Calculated properties

formula  symmetry  system  functional  remark  defect formation energy with E_F halfway between the VBM and CBM [eV]  most stable charge state with the Fermi level at midgap [e]
rhombohedral LaAlO3  R-3c  As on La's site, with the pure elements as reservoirs  r²SCAN with HSE06 band edges  not checked against measurements  8.30  0.00
rhombohedral TiBaO3  #160  Be incorporated on the Ti sublattice (Be_Ti), chemical potentials referenced to the elemental phases  rev-vdW-DF2 with HSE06 band edges  not checked against measurements  4.92  -2